DFT results

According to r2SCAN+rVV10, KPd2Sb2 (space group C2/m) has an electrons per atom (filled shells, Sb 5p) of 3.5 and a band centre from the Fermi level (filled shells, Sb 5p) of -3.23 eV.

According to DFT-r2SCAN, hexagonal Ga₆Au₃La₂ (space group P6̄2m, #189) has an electrons per atom (filled shells, Ga 4s) of 1.2, a band centre from the Fermi level (filled shells, Ga 4s) of -6.26 eV, an electrons per atom (filled shells, Ga 4p) of 2.2 and a band centre from the Fermi level (filled shells, Ga 4p) of -3.13 eV.

According to DFT-r2SCAN, Ca2PdSn6 (space group Amm2) has an electrons per atom (filled shells, Pd 4d) of 9.4, a band centre from the Fermi level (filled shells, Pd 4d) of -3.50 eV, an electrons per atom (filled shells, Sn 5s) of 1.5, a band centre from the Fermi level (filled shells, Sn 5s) of -7.17 eV, an electrons per atom (filled shells, Sn 5p) of 2.8 and a band centre from the Fermi level (filled shells, Sn 5p) of -2.58 eV.

At the DFT-r2SCAN level, defect chalcopyrite Ga₂HgS₄ shows an electrons per atom (filled shells, Hg 5d) of 9.9, a band centre from the valence band top (filled shells, Hg 5d) of -5.94 eV, an electrons per atom (filled shells, Ga 4s) of 1.0, a band centre from the valence band top (filled shells, Ga 4s) of -7.36 eV, an electrons per atom (filled shells, Ga 4p) of 1.7 and an electrons per atom (filled shells, S 3p) of 4.7.

According to r2SCAN+rVV10, triclinic C₁₄H₁₁AgN₆O₃ (space group P1̄, #2) has an electrons per atom (filled shells, Ag 4d) of 9.8, a band centre from the valence band top (filled shells, Ag 4d) of -1.69 eV, an electrons per atom (filled shells, C 2p) of 2.6, a band centre from the valence band top (filled shells, C 2p) of -5.59 eV, an electrons per atom (filled shells, O 2p) of 4.5 and a band centre from the valence band top (filled shells, O 2p) of -3.66 eV.

At the r2SCAN+U level, LiMnNp2O8 (space group Cmmm) shows an electrons per atom (filled shells, Mn 3d) of 4.8, a band centre from the valence band top (filled shells, Mn 3d) of -3.61 eV, an electrons per atom (filled shells, Np 6d) of 1.6, a band centre from the valence band top (filled shells, Np 6d) of -3.68 eV, an electrons per atom (filled shells, Np 5f) of 3.6 and a band centre from the valence band top (filled shells, Np 5f) of -1.71 eV.

At the r2SCAN+rVV10 level, orthorhombic ZrBa₂OSe₃ (space group Immm, #71) shows an electrons per atom (filled shells, Ba 5p) of 6.0, a band centre from the valence band top (filled shells, Ba 5p) of -12.43 eV, an electrons per atom (filled shells, Zr 4d) of 2.2, a band centre from the valence band top (filled shells, Zr 4d) of -3.07 eV, an electrons per atom (filled shells, O 2p) of 4.9 and a band centre from the valence band top (filled shells, O 2p) of -2.81 eV.

According to r2SCAN+rVV10, monoclinic SnNp₃Rb₃Se₈ (space group P2/m, #10) has an electrons per atom (filled shells, Rb 4p) of 6.0, a band centre from the Fermi level (filled shells, Rb 4p) of -11.53 eV, an electrons per atom (filled shells, Np 6d) of 2.0, an electrons per atom (filled shells, Np 5f) of 4.1, a band centre from the Fermi level (filled shells, Np 5f) of -0.88 eV and an electrons per atom (filled shells, Sn 5s) of 1.6.

At the r2SCAN+U level, triclinic WBaTl₂F₈ (space group P1̄, #2) shows an electrons per atom (filled shells, Tl 6s) of 1.9, a band centre from the valence band top (filled shells, Tl 6s) of -3.34 eV, an electrons per atom (filled shells, Tl 6p) of 0.4, a band centre from the valence band top (filled shells, Tl 6p) of -4.32 eV, an electrons per atom (filled shells, Ba 5p) of 5.9 and a band centre from the valence band top (filled shells, Ba 5p) of -11.43 eV.

At the DFT-r2SCAN level, rhombohedral ZnCuPtBa (space group R3m, #160) shows an electrons per atom (filled shells, Zn 3d) of 10 and a band centre from the Fermi level (filled shells, Zn 3d) of -7.35 eV.

According to r2SCAN+U, NaUSiO5 (space group C2/c) has an electrons per atom (filled shells, O 2p) of 4.9 and a band centre from the valence band top (filled shells, O 2p) of -3.07 eV.

At the DFT-r2SCAN level, tetragonal Ga₆NiY (space group P4/mmm, #123) shows an electrons per atom (filled shells, Ga 4p) of 2.2 and a band centre from the Fermi level (filled shells, Ga 4p) of -4.17 eV.

At the DFT-r2SCAN level, monoclinic In₂Ba₂O₅ (space group C2/c, #15) shows an electrons per atom (filled shells, O 2p) of 5.1 and a band centre from the valence band top (filled shells, O 2p) of -1.60 eV.

At the DFT-r2SCAN level, rhombohedral Fe₉V₂La (space group R3̄m, #166) shows an electrons per atom (filled shells, Fe 3d) of 6.7 and a band centre from the Fermi level (filled shells, Fe 3d) of -2.59 eV.

According to DFT-r2SCAN, Sc4Pd2PtAg (space group R-3m) has an electrons per atom (filled shells, Sc 3d) of 1.8, a band centre from the Fermi level (filled shells, Sc 3d) of -2.42 eV, an electrons per atom (filled shells, Pd 4d) of 9.3, a band centre from the Fermi level (filled shells, Pd 4d) of -3.56 eV, an electrons per atom (filled shells, Pt 5d) of 9.0 and a band centre from the Fermi level (filled shells, Pt 5d) of -3.99 eV.

According to DFT-r2SCAN, La4CuGe3 (space group Pmm2) has an electrons per atom (filled shells, La 5d) of 2.1, a band centre from the Fermi level (filled shells, La 5d) of -1.66 eV, an electrons per atom (filled shells, La 4f) of 0.1, a band centre from the Fermi level (filled shells, La 4f) of -1.39 eV, an electrons per atom (filled shells, Cu 3d) of 9.7 and a band centre from the Fermi level (filled shells, Cu 3d) of -2.99 eV.

At the DFT-r2SCAN level, tetragonal ReZr₂ (space group P4₂/mnm, #136) shows an electrons per atom (filled shells, Zr 4d) of 3.1, a band centre from the Fermi level (filled shells, Zr 4d) of -1.53 eV, an electrons per atom (filled shells, Re 5d) of 6.0 and a band centre from the Fermi level (filled shells, Re 5d) of -2.29 eV.

According to DFT-r2SCAN, ScGa3Al2 (space group Cmmm) has an electrons per atom (filled shells, Al 3p) of 1.9 and a band centre from the Fermi level (filled shells, Al 3p) of -4.73 eV.

At the r2SCAN+U level, cubic PuPbBa₂O₆ (space group Fm3̄m, #225) shows an electrons per atom (filled shells, Pu 6d) of 1.5, a band centre from the valence band top (filled shells, Pu 6d) of -3.55 eV, an electrons per atom (filled shells, Pu 5f) of 4.8, a band centre from the valence band top (filled shells, Pu 5f) of -1.40 eV, an electrons per atom (filled shells, O 2p) of 4.9 and a band centre from the valence band top (filled shells, O 2p) of -2.78 eV.

At the DFT-r2SCAN level, monoclinic ScRbSiO₄ (space group P2₁/m, #11) shows an electrons per atom (filled shells, Rb 4p) of 6.0, a band centre from the valence band top (filled shells, Rb 4p) of -8.84 eV, an electrons per atom (filled shells, Sc 3d) of 1.2, a band centre from the valence band top (filled shells, Sc 3d) of -2.52 eV, an electrons per atom (filled shells, Si 3p) of 0.9 and a band centre from the valence band top (filled shells, Si 3p) of -3.70 eV.

At the DFT-r2SCAN level, hexagonal Sn₂Pd₄YCa (space group P6̄m2, #187) shows an electrons per atom (filled shells, Y 4d) of 1.9, a band centre from the Fermi level (filled shells, Y 4d) of -2.61 eV, an electrons per atom (filled shells, Pd 4d) of 9.4, a band centre from the Fermi level (filled shells, Pd 4d) of -3.15 eV, an electrons per atom (filled shells, Sn 5s) of 1.4 and a band centre from the Fermi level (filled shells, Sn 5s) of -7.78 eV.

At the DFT-r2SCAN level, Li4Sn3Se8 (space group R-3m) shows an electrons per atom (filled shells, Sn 5s) of 1.2, a band centre from the valence band top (filled shells, Sn 5s) of -7.44 eV, an electrons per atom (filled shells, Sn 5p) of 2.0, an electrons per atom (filled shells, Se 4p) of 4.7 and a band centre from the valence band top (filled shells, Se 4p) of -1.85 eV.

According to DFT-r2SCAN, tetragonal AlPd₄Ca₂Ge₃ (space group P4̄m2, #115) has an electrons per atom (filled shells, Pd 4d) of 9.3, a band centre from the Fermi level (filled shells, Pd 4d) of -3.71 eV, an electrons per atom (filled shells, Al 3p) of 2.2, a band centre from the Fermi level (filled shells, Al 3p) of -3.22 eV, an electrons per atom (filled shells, Ge 4s) of 1.5 and a band centre from the Fermi level (filled shells, Ge 4s) of -8.91 eV.

According to r2SCAN+rVV10, C16H19NO (space group P-1) has an electrons per atom (filled shells, N 2p) of 3.8 and a band centre from the valence band top (filled shells, N 2p) of -6.04 eV.